First-principles data

Within SCAN, orthorhombic ordered Nb<sub>0.25</sub>Ta<sub>0.75</sub>Si in Pmmm is found to have an electronic density of states near the Fermi level (within about 0.2 eV) of 0.421 states/eV per atom. Within DFT (r2SCAN), monoclinic InAlPAs in Pm (remark: doubtful) is found to have an effective mass of electrons of 0.13 mₑ. Within DFT (PBEsol), tetragonal RuRh<sub>2</sub>CoAl<sub>4</sub> in P4mm is found to have a lattice parameter along the a axis of 2.942 Å, a lattice parameter c of 11.73 Å, a ρ of 7.744 g/cm3, an average distance from each atom to its closest neighbor of 2.527 Å, a shortest bond length from Co to its first coordination sphere of 2.475 Å and a distance from cobalt to the furthest atom in its first coordination sphere of 2.519 Å. When unstrained MnTiO3 (I, R-3) is measured, the ordered moment is 4.55 μB (for Mn, neutron diffraction). pyrophanite (MnTiO3) in R-3 (on the lattice of ZnTiO3) was studied in DFT (PBEsol), where its highest spin magnetic moment among all atomic sites equals 4.263 μB. trigonal Al<sub>2</sub>NP in P3m1 (+1.2% uniaxial strain along [1-100]) was studied in DFT (PBE), where its average transverse strain equals -0.286 %. Within DFT (PBE), TaVC2 in P-6m2 (+2% uniaxial strain along [0001]) (remark: doubtful) is found to have a Fermi-surface average of v<sub>F</sub> of 3.276 10⁵ m/s. Within GFN1-xTB (tight binding), trigonal HfSi<sub>4</sub>C<sub>5</sub> in P3m1 is found to have a bulk modulus B of 171 GPa. Within PET-OMAD-S (machine-learned potential), monoclinic ordered In<sub>0.75</sub>Al<sub>0.25</sub>N in Pm (-1% uniaxial strain along [100]) is found to have a volume of 14.1 Å³/atom. Within DFT (r2SCAN), HfVN2 in Pmmn is found to have an enthalpy of formation of -1.47 eV/atom. rhombohedral ordered Mg<sub>0.5</sub>Zn<sub>0.5</sub>O in R-3m was studied in DFT (PBE), where its ε(0) equals 18.2. Within DFT (PBEsol), trigonal Ta<sub>2</sub>NbGe<sub>3</sub> in P-3m1 is found to have an elastic modulus C<sub>33</sub> of 202.7 GPa, an elastic modulus C<sub>44</sub> of 129.7 GPa, a ν<sub>VRH</sub> of 0.317, a speed of sound (longitudinal, polycrystalline) of 4.879 km s⁻¹, a shear sound speed (polycrystalline) of 2.528 km s⁻¹ and a θ<sub>D</sub> from the mean sound velocity of 324.1 K. Within DFT (PBEsol), tetragonal HfZrSi<sub>2</sub>O<sub>8</sub> in I-4m2 (at 12 GPa) is found to have a change in cell volume of -4.691 %. rhombohedral Sb in R-3m (started as R-3m) was studied in DFT (LDA) (remark: doubtful: it includes the strain energy of another functional's geometry), where its total-energy difference E − E_Pm-3m equals -12.22 meV/atom. Within DFT (PBEsol), otavite (CdCO3) in R-3c (-1.5% biaxial strain in the (10-10) plane) is found to have a computed smallest valence-to-conduction band gap at the same k-point of 3.823 eV. trigonal Zn<sub>3</sub>S<sub>2</sub>Se in P3m1 (+2.4% biaxial strain in the (11-20) plane, other dimensions held) was studied in GW (G0W0@PBEsol), where its computed bandgap equals 1.96 eV. orthorhombic MgTa<sub>2</sub>O<sub>6</sub> in Cmmm was studied in DFT (PBEsol) (remark: doubtful), where its directionally averaged hole effective mass (harmonic mean) equals 0.893 mₑ.